DFT results

crystal	space group	functional	single-crystal elastic constant C44 [GPa]	single-crystal elastic constant C55 [GPa]	single-crystal elastic constant C66 [GPa]	single-crystal elastic constant C15 [GPa]	single-crystal elastic constant C25 [GPa]	single-crystal elastic constant C35 [GPa]
EuPSe3	No. 14	r²SCAN+rVV10	27.8	24.0	19.2	-2.9	0.8	1.5